GGA-PBEsol gives MnPt4Ta2V (space group Cmmm, No. 65) a B_0 of 260 GPa.

SevenNet-0 (machine-learned potential) gives IrPt2Cu (space group Pmmm) (remark: doubtful: it relaxed to a cell whose proportions differ from the given one's by over 8%) a B_0 of 238 GPa.

GGA-PBEsol gives Pb4SnTe5 (space group Immm, No. 71) a B_0 of 45 GPa.

PET-OMAD-S (machine-learned potential) gives Mg3CdPt4In4 (space group P-43m) a B_0 of 89 GPa.

SevenNet-0 (machine-learned potential) gives Sc6P3TeSe2 (space group C2/m) a B_0 of 81 GPa.

PET-MAD-S 1.6 (machine-learned potential) predicts that Al2La2Te (space group R-3m, No. 166) has a B_0 of 56 GPa.

rVV10 gives Al2O11Si2Sn2 (space group P-1, No. 2) a B_0 of 40 GPa.

GGA-PBEsol predicts that As2Sr3 (space group P-3m1, No. 164) has a B_0 of 36 GPa.

MACE-MPA-0 (machine-learned potential) predicts that AuCuTa (space group P-6m2, No. 187) has a B_0 of 229 GPa.

MACE-MPA-0 (machine-learned potential) predicts that Ca2LaNbO6 (space group R3, No. 146) has a B_0 of 110 GPa.

GGA-PBEsol gives CuLiZn2 (space group Immm, No. 71) a B_0 of 89 GPa.

SevenNet-0 (machine-learned potential) predicts that AgPS (space group Pnma, No. 62) has a B_0 of 36 GPa.

GGA-PBEsol gives Sc2CuIn (space group P4/mmm) a B_0 of 85 GPa.

GGA-PBEsol predicts that FeIr7 (space group Fm-3m, No. 225) (remark: not the ground state) has a B_0 of 342 GPa.

GGA-PBEsol predicts that BiGe2P3Zn2 (space group C2, No. 5) has a B_0 of 69 GPa.

GGA-PBEsol predicts that AlFe6Ge (space group P4/mmm, No. 123) has a B_0 of 200 GPa.

PET-MAD-S 1.6 (machine-learned potential) gives As7BIn6 (space group R3m, No. 160) a B_0 of 58 GPa.

vdW-DF2 gives As2GeMg2P2Pb (space group C2, No. 5) a B_0 of 43 GPa.

GGA-PBEsol predicts that Ge3Ru4Zr (space group Im-3m, No. 229) has a B_0 of 228 GPa.

PET-OMat-S (machine-learned potential) predicts that GeNi2SiY2 (space group P-6m2, No. 187) has a B_0 of 85 GPa.

GGA-PBEsol gives Al4Ir5W (space group P4/mmm, No. 123) a B_0 of 264 GPa.

PET-MAD-S 1.6 (machine-learned potential) gives CHf2Mg (space group P63/mmc, No. 194) a B_0 of 87 GPa.

vdW-DF predicts that Cl4CuGa (space group I-4, No. 82) (remark: doubtful: it relaxed to a cell whose proportions differ from the given one's by over 8%) has a B_0 of 13 GPa.

HSE06 predicts that Ge2LaNi2Zr (space group P-3m1, No. 164) has a B_0 of 116 GPa.